DFT results

formula; system; theory; remark; result
a-InGaZnO4 at a low density of 5.53 g/cm³; "Zn atom (bonded to 4 O; 2.39 Å from the defect) at interstitial H (charge -1; as a hydroxyl; nearest metals Zn at 2.4 Å, Zn at 2.6 Å, In at 2.8 Å, Zn at 3.2 Å and In at 3.3 Å)"; LAK on r2SCAN geometries; "such values missed their lab check; a learned potential made the glass; metals trap two of the electrons, and in HSE06 such forms are almost never as stable as charge +1"; nuclear quadrupole coupling constant C_Q of ⁶⁷Zn 12.5 MHz
5-layer stack of WS2 in AbA CaC AbA CaC AcA stacking; stacking written from the bottom layer up, anion sites capitalized; rev-vdW-DF2; not checked against measurements; "valence band edge referenced to the upper vacuum level -5.329 eV; CBM energy referenced to the top-surface vacuum level -4.258 eV"
single gas-phase pair of neutral Ag and Ir atoms; lowest state identified, atoms colliding head-on, vs. initial relative kinetic energy; scalar-relativistic r2SCAN; "not checked against measurements; lacks spin-orbit coupling, which matters here"; "closest-approach distance at 1 eV 1.986 Å; closest-approach distance at 3 eV 1.893 Å; closest-approach distance at 10 eV 1.710 Å; closest-approach distance at 30 eV 1.483 Å; closest-approach distance at 100 eV 1.217 Å"
B-Y codoped zincblende AlN with 16.7% and 16.7% of the cations replaced, respectively; unstressed, disorder represented by a single Al32B8Y8N48 quasirandom cell; LDA; not checked against measurements; unit-cell edge length a 4.380 Å
β-Si3N4(0001) with 6.0 NH2 and 6.0 NH per nm²; "reaction N-HfCl3* + NH3 + NH3 → N-HfCl2(NH2)* + NH3·HCl (co-reactant's ligand exchange; following N-H* + HfCl4 → N-HfCl3* + HCl; the grafted Hf is bonded to one N and three NH2 of the surface), 1.50 nm² cell"; HSE06-D3(BJ)//r2SCAN+rVV10; not checked against measurements; "joint adsorption energy of the two molecules in the pre-reaction state, bound if negative -0.96 eV; E(adsorbed products) − E(separated reactants), before desorption -0.42 eV"
ZrO2 in the tetragonal P42/nmc structure with Ba replacing 3.12% of the cations, charge-balanced by vacancies on 1.56% of the O sites; coherent with the (001) plane of the polar phase at 0% biaxial strain, in its own most stable orientation, one SQS supercell (Zr31BaO63); GGA-PBEsol; "the same calculation in r2SCAN+rVV10 missed its lab check; the tetragonal cell has distorted in this method"; total energy difference with respect to the Pca2_1 ferroelectric film 27.9 meV per formula unit
ligand-exchange pathway from SiCl4 + SiH2I2 to SiCl3I + SiH2ClI in the gas phase; -; transition-state theory with Eckart tunneling on r2SCAN-D4//ωB97X-D3(BJ); not checked against measurements; "log10 of the high-pressure-limit rate constant (cm³ molecule⁻¹ s⁻¹) at 100 °C -40.0; log10 of the high-pressure-limit rate constant (cm³ molecule⁻¹ s⁻¹) at 200 °C -34.7; log10 of the high-pressure-limit rate constant (cm³ molecule⁻¹ s⁻¹) at 300 °C -31.2; log10 of the high-pressure-limit rate constant (cm³ molecule⁻¹ s⁻¹) at 400 °C -28.8"
bare (111)-oriented aluminum surface; C atom (bonded to 3 H and C) of intact adsorbed EtOH, surface concentration Γ = 0.91 nm⁻²; PBEsol ΔSCF on r2SCAN+rVV10 geometries; "not checked against measurements; the hole is probably overscreened in this small cell"; core-level C 1s binding-energy shift (relative to C bonded to 3 H and C in gaseous EtOH, after adding the adsorbate-free surface's work function) -0.69 eV
bare (111)-oriented copper surface; "surface Cu atom (bonded to 9 Cu, and to C of the adsorbate; 0.2 Å above the adsorbate-free surface's top heavy atom; one of 2 alike) beside intact adsorbed MgCp2, surface concentration Γ = 1.14 nm⁻²"; RPBE ΔSCF on r2SCAN+rVV10 geometries; "its lab check passed, but had no case like this; partly dissociated, with a bond stretched by over 18%; at best metastable, as a reacted form is lower"; "E_B(Cu 2p3/2) (E_F = 0, calibrated to one experimental line) 932.57 eV; Cu 2p3/2 binding energy shift relative to the substrate peak -0.24 eV"
rutile-phase TiO2 containing 4 Ga in place of Ti and 2 vacant O sites per 8 formula units; stress-free P1 structure, lowest-energy arrangement identified; r2SCAN+rVV10; "not checked against measurements; the rutile cell is probably only metastable"; "mean bond distance around Ti 1.930 Å; minimum first-shell bond length R_min of Ti 1.752 Å; effective CN of Ti atoms 5.4; largest deviation of Ti from its ideal lattice site 0.30 Å; mean bond distance around Ga 1.908 Å; minimum first-shell bond length R_min of Ga 1.833 Å"
the aqueous cleavage of the Si-C bond of Si(OH)3-CH2SiH3 (a cluster model of SiC or SiCO) by HF; 2 further explicit waters, etchant at 1 mol/L, dissociative path; ωB97M-V/SMD//B3LYP-D4; this method missed its lab check; "relative electronic energy of the pre-reactive complex (separated reactants set to zero) -36.1 kJ mol⁻¹; electronic energy of the first transition state relative to the separated reactants (Si-C breaks and 2 H transfers) 110.4 kJ/mol; electronic energy of the intermediate relative to the separated reactants (with the bond broken and nothing in its place) 75.7 kJ/mol; electronic energy of the second transition state relative to the separated reactants (Si-F forms and 2 H transfers) 95.2 kJ/mol; ΔE_el(separated reactants → product complex) -138.6 kJ mol⁻¹"
gas-phase dissociative ionization e⁻ + MeN=CH2 → CH2NCH2 + H⁺ + 2 e⁻; parent molecule: N-methylmethanimine; B2GP-PLYP-D3(BJ)//ωB97X-D3(BJ); this method's mean absolute error is over its lab check's limit; thermochemical onset at 0 K 17.28 eV
slab model of the orthorhombic Pca21 Hf0.5Zr0.5O2 (111) surface (free-standing, 5 cation layers); polar c axis, alternating Hf/Zr planes, 4 × (O → 2 F) per 45 Å² surface cell on each side; r2SCAN+rVV10; not checked against measurements; "mean bond length of F bound to 1 cation (at the polarization's negative face) 1.94 Å; mean Bader charge of F bound to 1 cation (at the polarization's negative face) -0.70 e; mean cation–F bond length for 2-coordinate F on the negatively polarized surface 2.11 Å; avg. F Bader charge (bound to 2 cations, negative polar face) -0.73 e; mean cation–F bond length for 3-coordinate F on the negatively polarized surface 2.25 Å; avg. F Bader charge (bound to 3 cations, negative polar face) -0.78 e"
In-Ga-Zn oxide (amorphous, 1:1:2 metal atomic ratio); "Zn atom (bonded to 4 O; 2.97 Å from the defect) at an O vacancy (charge 0; the missing O was bonded to 2 In and 2 Zn; nearest metals Zn at 1.7 Å, In at 1.7 Å, In at 2.3 Å, Zn at 3.0 Å and Ga at 3.5 Å)"; LAK on r2SCAN geometries; "such values missed their lab check; a learned potential made the glass; the structure isn't a minimum in HSE06"; nuclear quadrupole coupling constant C_Q of ⁶⁷Zn 37.3 MHz
one O2 on free-standing 1L h-BN with a ring hexavacancy (6 edge atoms, one H each); -; RPBE-D3(0) on r2SCAN+rVV10 geometries; "r2SCAN+rVV10 missed its lab check on the few such cases measured; the molecule can also react with the sheet"; adsorption energy E_ads in the physisorbed state (negative when bound) -0.098 eV
CN adsorbate on the Co/Si-terminated CoSi2(110) facet; -; rev-vdW-DF2; -; "nearest-neighbour C_ads–Si_surf distance 1.87 Å; nearest-neighbour C_ads–Co_surf distance 2.00 Å; nearest-neighbour N_ads–Si_surf distance 1.89 Å; nearest-neighbour N_ads–Co_surf distance 2.14 Å; adsorbate C–N bond length 1.23 Å"